When ordered MoGe0.5Si1.5 (space group Amm2) (uniaxial strain ε = +0.8% along [100]) is calculated with PBE, the calculated band gap E_g is 0.00 eV.
When ordered Sc0.5In0.5N (space group R-3m) (biaxial ε_∥ = -1.6%, (0001) plane) is calculated with PBEsol (remark: doubtful), the extraordinary minus ordinary refractive index is -0.035.
When Mn3O4 (space group F-43m) is calculated with PBE, the density of states within about 0.4 eV of the Fermi energy is 0.611 states/eV per atom, the spin polarization P close to the Fermi level is 80.15 % and the maximum site-projected spin moment is 4.278 μB. Experiment gives Mn3O4 (hausmannite, I41/amd) an ordered moment of 3.17 μB (for Mn, 29 K, octahedral B' site).
When NNi (space group F-43m) is calculated with PET-OMat-S (machine-learned potential), the volume per atom is 10.1 Å³/atom.
When Ge3Zr5 (space group P63/mcm) (uniaxial strain ε = +1% along [0001]) is calculated with PBEsol, the density of states within about 0.4 eV of the Fermi energy is 0.526 states/eV per atom and the stress along the uniaxial loading direction (positive for tension) is 2.283 GPa.
We ran PBEsol on a 2D sheet of Al2O4Zn and found that its calculated band gap E_g is 0.00 eV.
When B2NP (space group R3m) (biaxial ε_∥ = +1.5%, (0001) plane) is calculated with LDA (VWN), the calculated minimum direct band gap is 1.355 eV.
When a sheet of Re2Te3S is calculated with LDA (remark: doubtful: it includes the strain energy of another functional's geometry), the formation energy is 0.05 eV/atom.